the transition state of the gas-phase ligand exchange Sc(Me-amd)Cp2 + Si2H6 → ScHCp2 + CH3NC(CH3)N(CH3)SiH2SiH3, singlet path, step 2 of 2; Me-amd: N,N'-dimethylacetamidinate by ωB97X-D3(BJ) -> magnitude of the imaginary vibrational frequency 81 cm-1, r(Sc–Si) for the extra bond linking the two reactants 3.24 Å, Mayer bond order of the additional Sc–Si bond between the two reactants 0.19, total Hirshfeld charge of the reactant 1 fragment 0.22 e
transition state for gas-phase oxidative addition of CH$_{3}$CH$_{2}$I to NiCl$_{2}$ to give Ni(C$_{2}$H$_{5}$)Cl$_{2}$I, triplet path by ωB97X-D3(BJ) -> magnitude of the imaginary vibrational frequency 143 cm-1, total Hirshfeld charge of the reactant 1 fragment -0.28 e, N$_{α}$ − N$_{β}$ on the first reactant fragment 1.99
transition state of the gas-phase protolysis RuCp2 + CH3SH → Ru(CH3S)Cp + CpH, singlet path by ωB97X-D3(BJ) -> magnitude of the imaginary vibrational frequency 1244 cm-1, total Hirshfeld charge of the reactant 1 fragment 0.05 e
transition state for gas-phase oxidative addition of HCl to RhH(PF$_{3}$)$_{3}$ to give RhH$_{2}$Cl(PF$_{3}$)$_{3}$, singlet path by ωB97X-D3(BJ) -> magnitude of the imaginary vibrational frequency 794 cm-1, total Hirshfeld charge of the reactant 1 fragment 0.13 e
transition structure for formation of MoO$_{2}$BrCl and TiBrCl$_{3}$ via gas-phase ligand exchange of MoO$_{2}$Br$_{2}$ with TiCl$_{4}$, singlet path, step 1 of 2 by ωB97X-D3(BJ) -> magnitude of the imaginary vibrational frequency 63 cm-1, total Hirshfeld charge of the reactant 1 fragment 0.03 e
the transition state of the gas-phase protolysis VOCl3 + HN(CH3)2 → VO(N(CH3)2)Cl2 + HCl, singlet path by ωB97X-D3(BJ) -> magnitude of the imaginary vibrational frequency 972 cm-1, total Hirshfeld charge of the reactant 1 fragment -0.25 e
transition state of the gas-phase protolysis Co(Me-amd)2 + N2H4 → Co(Me-amd)(NH2NH) + HMe-amd, quartet path; HMe-amd: N,N'-dimethylacetamidine, Me-amd: N,N'-dimethylacetamidinate by ωB97X-D3(BJ) -> magnitude of the imaginary vibrational frequency 993 cm-1, total Hirshfeld charge of the reactant 1 fragment 0.05 e, N$_{α}$ − N$_{β}$ on the first reactant fragment 2.90
transition state of the gas-phase protolysis Ru(C2H5)Cp(CO)2 + H2O2 → Ru(OOH)Cp(CO)2 + C2H6, singlet path, step 1 of 2 by ωB97X-D3(BJ) -> magnitude of the imaginary vibrational frequency 1239 cm-1, r(Ru–H) for the extra bond linking the two reactants 2.02 Å, Mayer bond order of the additional Ru–H bond between the two reactants 0.15, r(C–O) for the extra bond linking the two reactants 2.02 Å, Mayer bond order of the additional C–O bond between the two reactants 0.25, total Hirshfeld charge of the reactant 1 fragment 0.19 e
TaFI$_{4}$ + HF → TaF$_{2}$I$_{3}$ + HI TS (protolysis, gas phase), singlet path by ωB97X-D3(BJ) -> magnitude of the imaginary vibrational frequency 847 cm-1, total Hirshfeld charge of the reactant 1 fragment 0.05 e
transition state of the gas-phase abstraction TaH3Cp2 + CH3 → TaH2Cp2 + CH4, doublet path by ωB97X-D3(BJ) -> magnitude of the imaginary vibrational frequency 244 cm-1, total Hirshfeld charge of the reactant 1 fragment 0.03 e, N$_{α}$ − N$_{β}$ on the first reactant fragment 0.19
transition structure for formation of MoBr$_{3}$Cl and SiBrCl$_{3}$ via gas-phase ligand exchange of MoBr$_{4}$ with SiCl$_{4}$, triplet path by ωB97X-D3(BJ) -> magnitude of the imaginary vibrational frequency 33 cm-1, total Hirshfeld charge of the reactant 1 fragment 0.00 e, N$_{α}$ − N$_{β}$ on the first reactant fragment 1.96
the transition state in the aqueous cleavage of the Sn-O bond of Sn(OH)2F-OSn(OH)3 (a cluster model of SnO2) by acid hydrolysis with H3O⁺, 3 further explicit waters, etchant at 1 mol/L, hydrolysis; at this point: Sn-O breaks by B3LYP-D4/C-PCM -> magnitude of the imaginary vibrational frequency 90 cm-1
transition state for gas-phase oxidative addition of CH$_{3}$OH to Pt(CH$_{3}$)$_{2}$(CO)$_{2}$ to give PtH(CH$_{3}$O)(CH$_{3}$)$_{2}$(CO)$_{2}$, singlet path by ωB97X-D3(BJ) -> magnitude of the imaginary vibrational frequency 1277 cm-1, total Hirshfeld charge of the reactant 1 fragment 0.18 e
gas-phase silyl-transfer TS leading from the reactants VOCl$_{3}$ and SiHCl$_{3}$ to the products VO(SiCl$_{3}$)Cl$_{2}$ and HCl, singlet path by ωB97X-D3(BJ) -> magnitude of the imaginary vibrational frequency 446 cm-1, r(V–H) for the extra bond linking the two reactants 1.92 Å, Mayer bond order of the additional V–H bond between the two reactants 0.18, r(Cl–Si) for the extra bond linking the two reactants 2.90 Å, Mayer bond order of the additional Cl–Si bond between the two reactants 0.12, total Hirshfeld charge of the reactant 1 fragment -0.06 e
saddle point of the gas-phase ScBr$_{3}$ + CH$_{3}$C(O)OH → Sc(CH$_{3}$C(O)O)Br$_{2}$ + HBr protolysis step, singlet path by ωB97X-D3(BJ) -> magnitude of the imaginary vibrational frequency 396 cm-1, total Hirshfeld charge of the reactant 1 fragment -0.02 e
transition state of the gas-phase abstraction Ru(MeCp)2 + CH3 → Ru(cyclo[C(CH2)CHCHCHCH])(MeCp) + CH4, doublet path by ωB97X-D3(BJ) -> magnitude of the imaginary vibrational frequency 1730 cm-1, total Hirshfeld charge of the reactant 1 fragment 0.02 e, N$_{α}$ − N$_{β}$ on the first reactant fragment 0.47